First-principles data

At the r2SCAN ΔSCF on r2SCAN+rVV10 geometries level, an Al atom (in C2H6Al; bonded to 2 C, and to 2 O of the surface) of the adsorbed product of the step O-SiMe3* + AlMe3 → O-AlMe2* + SiMe4 (earlier: SiMe3(NMe2) binds at O-H and loses NMe2 as HNMe2) on hydroxyl-terminated α-Al₂O₃(0001) at a bridging OH coverage of 15.3 nm⁻² (coverage = 0.73/nm2) (remark: its lab check passed, but had no case like this; the product may have lower forms) shows a binding energy offset of the aluminum 2p3/2 photoemission peak from the substrate's own peak of -0.28 eV, an Al 2p3/2 core-level shift excluding final-state screening, relative to the same line of the substrate of -0.48 eV and a ΔBE_final(Al 2p3/2) vs. substrate peak of 0.20 eV.
At the r2SCAN ΔSCF on r2SCAN+rVV10 geometries level, a surface Al atom (bonded to 3 N, and to S of the adsorbate; 0.1 Å below the adsorbate-free surface's top heavy atom) beside intact adsorbed EtSH on bare AlN(10-10) (coverage 1.08 per nm²) (remark: its lab check passed, but had no case like this; at best metastable, as a reacted form is lower) shows a binding energy offset of the aluminum 2p3/2 photoemission peak from the substrate's own peak of 0.40 eV, an Al 2p3/2 core-level shift excluding final-state screening, relative to the same line of the substrate of 0.35 eV and a ΔBE_final(Al 2p3/2) vs. substrate peak of 0.05 eV.
According to r2SCAN ΔSCF on r2SCAN+rVV10 geometries, a surface Al atom (bonded to 6 Ru and 3 Al, and to Ti of the adsorbate; 0.1 Å below the adsorbate-free surface's top heavy atom; one of 2 alike) beside reacted TiBr4 (split into Br3Ti (on Al and Ru) and Br (on Ru)) on clean RuAl(110) surface (coverage = 1.00/nm2) (remark: its lab check passed, but had no case like this; other products may be lower) has a binding energy offset of the aluminum 2p3/2 photoemission peak from the substrate's own peak of 0.24 eV, an Al 2p3/2 core-level shift excluding final-state screening, relative to the same line of the substrate of 0.47 eV and a ΔBE_final(Al 2p3/2) vs. substrate peak of -0.23 eV.
According to r2SCAN ΔSCF on r2SCAN+rVV10 geometries, an Al atom (in AlCl2; bonded to 2 Cl, and to 2 O of the surface) of reacted AlCl3 (split into AlCl2 (on O) and Cl (on Si)) on dried amorphous SiO₂ substrate with exposed, strained silicon sites and 1.4 × 10¹⁴ free OH groups per cm² (coverage = 0.69/nm2) (remark: not checked against measurements; one small patch, and a learned potential made the glass; the surface is metastable, as it has a lower form; other products may be lower) has an Al 2p3/2 core-level shift with respect to Al bound to 3 Cl atoms in gaseous AlCl₃ of -1.81 eV, an initial-state component of the Al 2p3/2 binding energy shift with respect to Al coordinated by 3 Cl atoms in gaseous AlCl₃ of -1.05 eV and a final-state effect on the Al 2p3/2 core-electron binding energy shift from Al bonded to 3 Cl in gaseous AlCl₃ of -0.76 eV.
According to PBEsol ΔSCF on r2SCAN+rVV10 geometries, a surface Al atom (bonded to 6 Ni and 4 Al, and to O of the adsorbate; 0.1 Å above the adsorbate-free surface's top heavy atom; one of 2 alike) beside intact adsorbed Cr(CO)6 on clean NiAl(110) surface (coverage = 1.08/nm2) (remark: its lab check passed, but had no case like this; at best metastable, as a reacted form is lower) has a binding energy offset of the aluminum 2p3/2 photoemission peak from the substrate's own peak of 0.55 eV.
At the r2SCAN ΔSCF on r2SCAN+rVV10 geometries level, an Al atom (bonded to 3 C, and to N of the surface) of intact adsorbed AlEt3 on NH₂/NH-terminated a-Si₃N₄ (4.3 NH₂ nm⁻², 4.3 NH nm⁻²) (coverage = 0.86/nm2) (remark: not checked against measurements; one small patch, and a learned potential made the glass; the surface is metastable, as it has a lower form) shows an Al 2p3/2 core-electron binding energy shift (ΔCEBE) from Al attached to 3 C in gaseous Al(C2H5)3 of -3.19 eV, an initial-state part of the Al 2p3/2 shift (relative to Al bonded to 3 C in gaseous AlEt3) of -1.96 eV and a final-state (screening) part of the Al 2p3/2 shift (relative to Al bonded to 3 C in gaseous AlEt3) of -1.23 eV.
At the RPBE ΔSCF on r2SCAN+rVV10 geometries level, an Al atom (in AlCl; bonded to Cl, and to 4 W of the surface) of reacted AlCl3 (split into AlCl (on W) and 2 × Cl (on W)) on adsorbate-free W (110) facet (coverage = 0.88/nm2) (remark: not checked against measurements; other products may be lower) shows an Al 2p3/2 binding energy shift relative to Al bonded to 3 Cl in gas-phase AlCl₃, with the work function of the adsorbate-free surface added of -5.19 eV.